{"compound": "Ca5Ga2N4", "space_group": "P21/c", "system": "magnesium substitutional on calcium (site 3 of 3), 1 in every 20 substituted", "method": "DFT-HSE06", "remark": "doubtful: it includes the strain energy of another functional's geometry", "substitution energy [eV]": 0.7}
{"compound": "ThPdPb", "space_group": "F-43m", "system": "iridium substitutional on palladium, 1 in every 8 substituted", "method": "r²SCAN+rVV10", "substitution energy [eV]": 0.5}
{"compound": "SrY2Al9", "space_group": "R-3m", "system": "potassium substitutional on strontium, 1 in every 4 substituted", "method": "DFT-r2SCAN", "substitution energy [eV]": 1.4}
{"compound": "MgPb5SSe5", "space_group": "P2/m", "system": "P substituting for Se (next to 6 Pb), 1 in 10", "method": "DFT-PBEsol", "substitution energy [eV]": 1.6}
{"compound": "Ni3Sb2As2", "space_group": "P21/c", "system": "cobalt substitutional on nickel (8-fold site), 1 in every 12 substituted", "method": "DFT-HSE06", "remark": "doubtful: it includes the strain energy of another functional's geometry", "substitution energy [eV]": 0.6}
{"compound": "TaMo3Se7Te", "space_group": "P3m1", "system": "Br substituting for Te, 1 in 4", "method": "HSE06+D3(BJ)", "remark": "doubtful: the cells may differ in a second way, such as a distortion that only some of them made, so their differences needn't come from the stated change", "substitution energy [eV]": -0.1}
{"compound": "Ba3Hg10In", "space_group": "C2/m", "system": "Sn substituting for Hg (10-fold site), 1 in 20", "method": "PET-OMAD-S (machine-learned potential)", "substitution energy [eV]": -0.1}
{"compound": "In2Al2BAs5", "space_group": "R3m", "system": "Hf substituting for In (site 2 of 2), 1 in 8", "method": "DFT-r2SCAN", "remark": "doubtful", "substitution energy [eV]": 0.2}
{"compound": "Rb2CdPb", "space_group": "Cmcm", "system": "indium substitutional on lead, 1 in every 8 substituted", "method": "DFT (LDA)", "remark": "doubtful: it includes the strain energy of another functional's geometry", "substitution energy [eV]": 0.7}
{"compound": "YScSe2", "space_group": "P4/mmm", "system": "P substituting for Se (next to 2 Sc and 4 Y), 1 in 16", "method": "MACE-MPA-0 (machine-learned potential)", "substitution energy [eV]": -0.4}
{"compound": "GaAl3PAs3", "space_group": "Amm2", "system": "lead substitutional on aluminum (next to 4 As), 1 in every 18 substituted", "method": "PET-OMAD-S+D3(BJ) (machine-learned potential)", "substitution energy [eV]": 1.7}
{"compound": "Ba2BiNbO6", "space_group": "C2/m", "system": "antimony substitutional on bismuth, 1 in every 4 substituted", "method": "DFT-HSE06", "remark": "doubtful: it includes the strain energy of another functional's geometry", "substitution energy [eV]": -0.4}